Relaxed structures from a DFT study of Sc on Si's site at the Si core of the 30° Shockley partial in SiC (F-43m)

They can include metastable forms and reference structures, such as a clean host or a free molecule. Learned potentials proposed many of the starting structures, and made any amorphous part.

The defect in the dipole's cell (C288ScSi287, net moment 1 μB), relaxed in r2SCAN:
576
Lattice="16.4965 -15.1155 0.7512 15.6266 15.1155 -0.6638 0 0 12.3218" pbc="T T T"
C 9.608 7.228 -0.27
Si 20.337 5.347 -0.162
C 20.319 7.226 -0.17
Si 11.404 7.852 -0.188
Si 22.089 7.862 -0.228
C 11.423 9.748 -0.17
Si 13.272 2.824 -0.087
Si 18.612 2.829 -0.071
C 13.222 4.71 -0.139
C 18.569 4.713 -0.118
Si 15.003 5.336 -0.118
C 14.986 7.223 -0.131
Si 16.767 7.849 -0.127
C 16.772 9.736 -0.105
Si 13.221 10.367 -0.109
Si 18.549 10.361 -0.124
C 18.571 12.247 -0.074
Si 11.667 0.3 0.044
Si 16.929 0.309 0.039
C 16.849 2.196 -0.047
C 13.272 12.258 -0.043
Si 15.073 12.895 -0.023
C 9.974 -0.363 0.117
C 15.169 -0.321 0.055
Si 9.987 -2.252 0.23
Si 20.609 -2.202 0.191
C 22.514 -5.34 0.324
C 24.308 -2.764 0.34
Si 8.251 -4.815 0.365
Si 24.308 -4.687 0.39
C 8.272 -2.994 0.36
C 6.461 -5.39 0.452
Si 4.708 -2.234 0.545
Si 26.144 -2.193 0.64
C 4.739 -0.337 0.656
Si 3.054 0.319 0.74
C 31.699 -0.323 0.84
C 26.271 -0.275 0.889
Si 29.955 0.32 0.893
C 3.24 2.211 0.911
Si 5.061 2.821 0.974
Si 26.527 2.891 1.124
C 5.099 4.713 1.059
C 24.746 2.333 1.236
C 26.542 4.761 1.16
Si 6.905 5.318 1.192
Si 8.708 7.871 1.244
C 7.37 -0.502 1.258
C 8.786 2.145 1.319
C 10.525 4.701 1.332
Si 22.982 5.407 1.299
C 22.977 7.268 1.302
Si 10.566 2.809 1.387
Si 21.257 2.848 1.416
C 15.902 4.71 1.432
C 21.229 4.732 1.375
Si 12.313 5.333 1.384
Si 17.676 5.339 1.422
C 12.304 7.224 1.366
C 17.657 7.223 1.41
Si 14.093 7.85 1.406
Si 19.431 7.85 1.381
C 14.107 9.74 1.43
C 19.43 9.731 1.399
Si 15.894 10.367 1.445
C 23.076 -0.309 1.512
C 14.179 2.195 1.479
C 19.504 2.205 1.481
Si 15.95 2.824 1.482
C 15.938 12.258 1.504
Si 17.725 12.894 1.493
C 12.523 -0.325 1.623
C 17.82 -0.322 1.601
Si 9.001 0.269 1.572
Si 14.277 0.309 1.589
Si 19.564 0.319 1.579
C 14.406 -12.902 1.682
Si 16.191 -12.27 1.665
C 16.232 -10.382 1.727
Si 18.019 -9.755 1.741
Si 16.214 -4.722 1.741
C 16.163 -2.837 1.694
Si 12.607 -2.21 1.709
Si 17.93 -2.206 1.693
Si 24.711 0.531 1.709
Si 12.689 -9.738 1.773
C 12.687 -7.858 1.794
C 18.03 -7.865 1.766
Si 14.462 -7.232 1.764
Si 19.818 -7.24 1.803
C 14.441 -5.349 1.754
C 19.806 -5.349 1.785
Si 10.885 -4.734 1.816
Si 21.593 -4.716 1.835
C 10.853 -2.852 1.782
C 21.548 -2.826 1.774
Si 7.359 -2.303 1.84
Si 23.326 -2.165 1.798
C 23.415 -7.887 1.923
Si 9.132 -7.244 1.896
C 9.122 -5.377 1.909
C 25.218 -5.331 1.967
Si 5.575 -4.763 2.008
C 5.59 -2.891 2.035
Si 27.024 -4.728 2.108
Si 5.801 0.274 2.112
C 27.063 -2.827 2.18
Si 28.886 -2.217 2.252
C 2.199 -0.326 2.273
Si 0.457 0.316 2.32
C 29.025 -0.32 2.394
Si 27.293 0.335 2.484
C 5.991 2.154 2.504
C 27.377 2.228 2.635
Si 25.659 5.384 2.728
Si 7.818 2.745 2.782
Si 23.88 2.949 2.828
C 7.814 4.664 2.769
C 23.874 4.8 2.814
Si 9.607 5.32 2.844
C 9.608 7.228 2.811
C 13.219 4.707 2.942
Si 20.338 5.351 2.922
C 14.987 7.223 2.95
C 20.321 7.232 2.912
Si 11.404 7.854 2.891
Si 22.09 7.874 2.856
C 11.421 9.751 2.909
C 11.482 2.184 2.971
C 16.853 2.198 3.036
C 22.158 2.222 2.954
Si 13.265 2.819 2.997
Si 18.615 2.832 3.015
C 18.571 4.716 2.965
Si 15.001 5.335 2.964
Si 16.768 7.851 2.954
C 16.778 9.74 2.975
Si 13.218 10.37 2.97
Si 18.559 10.367 2.957
C 13.264 12.263 3.035
C 18.602 12.258 3.005
C 15.185 -0.321 3.139
C 20.471 -0.311 3.135
Si 11.583 0.302 3.137
Si 16.936 0.311 3.126
Si 22.204 0.328 3.062
Si 15.063 12.897 3.056
C 17.065 -12.903 3.194
Si 13.533 -12.263 3.243
Si 18.861 -12.274 3.209
C 13.507 -2.841 3.249
Si 15.267 -2.206 3.223
C 9.79 -0.343 3.218
C 13.566 -10.375 3.297
C 18.907 -10.383 3.282
Si 20.703 -9.763 3.339
Si 15.347 -9.748 3.277
C 15.353 -7.861 3.3
Si 11.8 -7.235 3.347
Si 17.134 -7.235 3.302
C 11.783 -5.358 3.341
C 17.117 -5.348 3.29
Si 13.549 -4.723 3.295
Si 18.898 -4.721 3.309
C 18.848 -2.834 3.256
Si 9.943 -2.219 3.315
Si 20.622 -2.196 3.276
C 10.03 -7.867 3.407
C 20.721 -7.866 3.357
Si 22.516 -7.24 3.435
C 22.52 -5.331 3.403
C 24.33 -2.752 3.418
C 6.453 -5.369 3.536
Si 8.216 -4.734 3.453
Si 24.317 -4.681 3.471
C 8.178 -2.817 3.452
Si 4.769 -2.242 3.622
Si 26.18 -2.189 3.727
C 4.952 -0.349 3.712
Si 3.154 0.304 3.803
C 31.665 -0.322 3.916
C 26.431 -0.317 4.034
Si 29.92 0.32 3.969
C 3.264 2.199 3.984
Si 5.076 2.811 4.046
Si 24.77 0.527 4.066
C 5.106 4.709 4.131
Si 26.541 2.907 4.218
C 26.552 4.773 4.246
C 24.78 2.357 4.345
Si 6.907 5.319 4.268
Si 8.708 7.873 4.324
C 8.751 2.127 4.418
C 10.517 4.693 4.414
Si 22.991 5.391 4.378
C 12.302 7.223 4.445
C 22.981 7.258 4.376
Si 10.552 2.796 4.475
Si 21.27 2.847 4.502
C 15.902 4.711 4.512
C 21.234 4.729 4.453
Si 12.31 5.33 4.465
Si 17.675 5.34 4.503
C 17.655 7.223 4.491
Si 14.091 7.85 4.486
Si 19.429 7.85 4.463
C 14.106 9.741 4.508
C 19.427 9.729 4.483
Si 15.893 10.369 4.524
C 23.169 -0.292 4.602
C 14.18 2.195 4.557
C 19.514 2.205 4.561
Si 15.95 2.826 4.562
C 15.937 12.26 4.578
Si 17.725 12.896 4.564
Si 16.186 -12.268 4.745
C 12.529 -0.328 4.671
C 17.84 -0.317 4.684
Si 14.279 0.309 4.652
Si 19.595 0.321 4.664
C 14.4 -12.9 4.762
C 16.23 -10.379 4.808
Si 18.017 -9.75 4.822
C 18.031 -7.86 4.846
Si 14.465 -7.229 4.847
C 14.444 -5.346 4.837
Si 16.218 -4.718 4.824
C 10.854 -2.858 4.837
C 16.17 -2.833 4.777
Si 12.607 -2.212 4.776
Si 17.939 -2.202 4.777
Si 8.929 0.262 4.824
Si 12.695 -9.731 4.857
C 12.691 -7.853 4.878
Si 19.82 -7.235 4.884
C 19.812 -5.342 4.866
Si 10.887 -4.737 4.883
Si 21.601 -4.707 4.916
C 21.568 -2.814 4.852
Si 23.354 -2.152 4.881
C 23.416 -7.886 5.001
Si 9.134 -7.249 4.957
C 9.124 -5.383 4.954
C 25.219 -5.329 5.049
Si 5.571 -4.766 5.101
C 5.577 -2.899 5.149
Si 7.336 -2.296 5.102
Si 27.027 -4.731 5.194
C 27.07 -2.841 5.269
Si 28.888 -2.213 5.341
C 2.208 -0.323 5.315
Si 0.458 0.317 5.374
Si 5.724 0.292 5.366
C 29.04 -0.319 5.496
Si 27.304 0.333 5.573
C 5.958 2.179 5.603
C 7.342 -0.49 5.682
C 27.39 2.229 5.72
Si 25.658 5.393 5.81
Si 7.798 2.76 5.873
Si 23.904 2.918 5.914
C 7.808 4.673 5.85
C 23.882 4.785 5.895
Si 9.605 5.323 5.925
C 9.607 7.23 5.891
Si 22.09 7.86 5.934
C 11.498 2.186 6.049
C 22.171 2.229 6.037
C 13.221 4.711 6.023
C 18.57 4.715 6.043
Si 15.002 5.338 6.044
Si 20.339 5.347 6.002
C 14.985 7.224 6.03
C 20.32 7.226 5.991
Si 11.404 7.853 5.973
Si 16.766 7.851 6.034
C 11.424 9.747 5.991
Si 18.548 10.362 6.037
Si 22.283 0.347 6.148
C 16.852 2.198 6.114
Si 13.271 2.826 6.075
Si 18.617 2.831 6.094
C 16.771 9.737 6.056
Si 13.219 10.371 6.051
C 18.57 12.248 6.087
C 13.271 12.263 6.118
Si 15.071 12.899 6.137
C 15.173 -0.318 6.218
C 20.523 -0.303 6.212
Si 11.666 0.3 6.205
Si 16.935 0.312 6.204
C 17.067 -12.903 6.268
Si 13.537 -12.261 6.327
Si 18.864 -12.274 6.283
C 13.499 -2.835 6.329
C 18.861 -2.827 6.336
Si 15.263 -2.203 6.302
C 9.973 -0.363 6.278
C 13.571 -10.373 6.379
C 18.909 -10.383 6.356
Si 20.705 -9.766 6.416
Si 15.35 -9.746 6.359
C 15.356 -7.859 6.381
C 20.722 -7.867 6.436
Si 11.797 -7.229 6.429
Si 17.137 -7.232 6.383
C 11.775 -5.349 6.422
C 17.122 -5.344 6.371
Si 13.546 -4.719 6.376
Si 18.904 -4.715 6.389
Si 9.987 -2.252 6.391
Si 20.64 -2.188 6.356
C 10.023 -7.85 6.489
Si 22.517 -7.24 6.515
C 22.521 -5.331 6.484
Si 8.251 -4.816 6.526
C 8.272 -2.995 6.521
C 24.326 -2.753 6.503
C 6.461 -5.391 6.613
Si 24.316 -4.679 6.554
Si 4.707 -2.233 6.707
Si 26.167 -2.188 6.799
C 4.739 -0.337 6.816
Si 3.053 0.32 6.9
C 31.698 -0.321 6.995
Si 29.946 0.321 7.044
C 26.371 -0.304 7.074
C 3.24 2.211 7.071
Si 5.061 2.821 7.134
Si 24.741 0.536 7.209
C 5.099 4.714 7.219
Si 26.547 2.905 7.299
C 26.551 4.772 7.324
C 7.369 -0.502 7.42
C 24.787 2.348 7.448
Si 6.904 5.319 7.352
Si 8.707 7.873 7.405
C 8.785 2.145 7.48
Si 10.565 2.81 7.548
C 10.524 4.702 7.492
C 21.233 4.73 7.531
Si 12.313 5.334 7.546
Si 22.993 5.389 7.454
C 12.303 7.225 7.528
C 22.981 7.258 7.456
Si 19.431 7.85 7.542
C 14.178 2.196 7.639
C 19.514 2.206 7.636
Si 15.949 2.826 7.641
Si 21.271 2.846 7.581
C 15.901 4.711 7.592
Si 17.676 5.34 7.582
C 17.656 7.224 7.57
Si 14.092 7.851 7.567
C 14.106 9.741 7.59
C 19.429 9.731 7.559
Si 15.893 10.369 7.606
C 23.185 -0.286 7.746
Si 9.001 0.269 7.733
Si 14.277 0.31 7.749
Si 19.605 0.32 7.734
C 15.936 12.259 7.665
Si 17.723 12.894 7.654
C 14.41 -12.898 7.843
Si 16.191 -12.269 7.826
C 12.523 -0.324 7.783
C 17.845 -0.316 7.753
C 16.235 -10.379 7.888
Si 18.02 -9.752 7.902
Si 12.695 -9.731 7.936
C 18.033 -7.861 7.926
Si 14.465 -7.228 7.926
C 14.445 -5.345 7.914
C 19.813 -5.342 7.947
Si 16.219 -4.717 7.902
C 10.853 -2.852 7.942
C 16.171 -2.833 7.853
C 21.572 -2.812 7.936
Si 12.607 -2.209 7.869
Si 17.941 -2.201 7.852
C 12.692 -7.853 7.956
Si 19.821 -7.235 7.964
Si 10.886 -4.734 7.977
Si 21.602 -4.705 7.997
Si 7.359 -2.303 8.001
Si 23.362 -2.152 7.981
C 23.415 -7.886 8.083
Si 9.133 -7.247 8.057
C 9.123 -5.379 8.069
C 25.218 -5.33 8.13
Si 5.575 -4.763 8.168
C 5.589 -2.891 8.196
Si 27.024 -4.726 8.271
C 27.065 -2.837 8.339
Si 5.8 0.274 8.273
Si 28.881 -2.205 8.415
C 2.199 -0.326 8.433
C 29.039 -0.31 8.55
Si 0.455 0.316 8.477
Si 27.284 0.34 8.651
C 5.99 2.154 8.665
C 27.392 2.236 8.8
Si 7.817 2.745 8.943
C 7.813 4.664 8.93
Si 25.656 5.382 8.891
Si 23.894 2.913 9.013
C 23.874 4.788 8.968
Si 9.606 5.321 9.005
C 9.607 7.228 8.972
Si 22.092 7.87 9.012
C 11.482 2.184 9.131
C 22.157 2.227 9.117
C 13.218 4.707 9.103
C 18.572 4.716 9.122
Si 15.001 5.336 9.124
Si 20.34 5.35 9.078
C 14.986 7.224 9.11
C 20.322 7.231 9.07
Si 11.402 7.855 9.054
Si 16.768 7.851 9.115
C 16.777 9.74 9.136
C 11.419 9.751 9.072
Si 13.216 10.37 9.13
Si 18.558 10.367 9.117
C 16.853 2.198 9.192
Si 13.265 2.819 9.157
Si 18.616 2.831 9.169
C 13.262 12.263 9.196
C 18.602 12.259 9.166
Si 15.062 12.896 9.218
C 15.188 -0.32 9.293
C 20.5 -0.302 9.285
Si 11.583 0.302 9.297
Si 16.941 0.311 9.276
Si 22.27 0.343 9.267
C 17.065 -12.903 9.355
Si 13.535 -12.26 9.406
Si 18.86 -12.274 9.37
C 18.907 -10.384 9.443
Si 15.349 -9.746 9.438
C 13.508 -2.84 9.408
C 18.852 -2.831 9.415
Si 15.269 -2.205 9.38
Si 20.629 -2.188 9.434
C 9.79 -0.343 9.378
C 13.572 -10.371 9.459
Si 20.703 -9.763 9.5
C 15.355 -7.859 9.461
C 20.72 -7.867 9.518
Si 11.8 -7.235 9.509
Si 17.135 -7.233 9.463
C 11.784 -5.357 9.501
C 17.118 -5.346 9.451
Si 13.55 -4.722 9.455
Si 18.899 -4.719 9.469
Si 9.943 -2.219 9.475
C 10.03 -7.866 9.569
Si 22.515 -7.241 9.595
C 22.518 -5.335 9.566
Si 8.216 -4.735 9.613
Si 24.314 -4.678 9.636
C 8.178 -2.817 9.612
C 24.324 -2.757 9.589
C 6.453 -5.372 9.694
Si 4.769 -2.242 9.783
Si 26.179 -2.161 9.877
C 4.951 -0.349 9.873
Si 3.153 0.304 9.963
C 26.474 -0.33 10.137
C 31.672 -0.324 10.078
Si 29.931 0.318 10.114
C 3.264 2.198 10.145
Si 5.075 2.81 10.207
C 5.105 4.708 10.292
Si 26.511 2.901 10.365
C 26.557 4.778 10.408
Si 6.906 5.317 10.429
C 24.752 2.427 10.521
Si 22.989 5.394 10.526
C 22.98 7.26 10.534
Si 8.707 7.871 10.485
C 8.751 2.127 10.579
Si 10.552 2.796 10.636
C 10.517 4.693 10.575
C 21.23 4.731 10.612
Si 12.31 5.329 10.626
C 12.302 7.222 10.607
Si 14.091 7.849 10.646
Si 19.43 7.849 10.622
C 19.427 9.729 10.643
C 14.181 2.195 10.716
C 19.504 2.204 10.717
Si 15.95 2.824 10.719
Si 21.258 2.847 10.652
C 15.902 4.71 10.672
Si 17.676 5.338 10.662
C 17.656 7.222 10.651
C 14.106 9.74 10.669
Si 15.893 10.368 10.685
C 15.938 12.259 10.739
Si 17.726 12.895 10.725
C 12.53 -0.328 10.831
C 17.829 -0.32 10.835
C 23.009 -0.348 10.821
Si 14.28 0.308 10.81
Si 19.581 0.317 10.805
C 14.404 -12.903 10.925
Si 16.187 -12.27 10.907
C 16.166 -2.835 10.936
Si 12.607 -2.213 10.936
Si 17.934 -2.205 10.932
C 16.23 -10.381 10.969
Si 18.016 -9.753 10.983
Si 12.694 -9.73 11.016
C 12.693 -7.851 11.039
C 18.027 -7.865 11.007
Si 14.465 -7.229 11.007
Si 19.815 -7.242 11.044
C 19.801 -5.356 11.027
C 14.443 -5.346 10.997
Si 10.886 -4.737 11.043
Si 16.216 -4.72 10.983
C 10.854 -2.857 10.997
C 21.537 -2.848 11.018
Si 23.309 -2.165 11.037
Si 8.929 0.262 10.985
Si 9.133 -7.248 11.116
C 9.123 -5.382 11.114
Si 21.587 -4.724 11.077
C 23.415 -7.888 11.162
C 25.216 -5.333 11.211
Si 5.572 -4.768 11.261
C 5.577 -2.9 11.309
Si 7.337 -2.296 11.262
Sc 24.864 0.469 11.262
Si 27.02 -4.728 11.355
C 27.059 -2.835 11.435
Si 28.884 -2.227 11.5
C 2.209 -0.324 11.478
Si 0.459 0.315 11.536
Si 5.724 0.291 11.527
C 29.072 -0.335 11.667
Si 27.375 0.323 11.702
C 7.342 -0.49 11.843
C 5.958 2.178 11.764
C 27.385 2.219 11.875
Si 7.798 2.759 12.034
C 7.808 4.672 12.012
Si 25.655 5.394 11.966
Si 23.857 2.973 12.052
C 23.864 4.821 12.069
Si 9.605 5.322 12.086
C 11.499 2.185 12.21
C 22.139 2.226 12.194
Si 22.161 0.321 12.3
C 17.068 -12.905 12.43
Si 18.864 -12.276 12.445
C 20.435 -0.316 12.384
Si 13.536 -12.262 12.483
C 13.569 -10.376 12.54
C 18.908 -10.386 12.518
Si 15.348 -9.749 12.519
C 15.353 -7.863 12.542
Si 17.133 -7.237 12.544
C 17.114 -5.351 12.532
Si 13.544 -4.72 12.536
Si 18.894 -4.725 12.549
C 13.497 -2.836 12.49
C 18.839 -2.84 12.497
Si 15.26 -2.206 12.462
Si 20.704 -9.769 12.577
C 20.72 -7.872 12.597
Si 11.796 -7.229 12.589
C 11.774 -5.35 12.583
C 10.021 -7.849 12.65
Si 22.514 -7.246 12.676
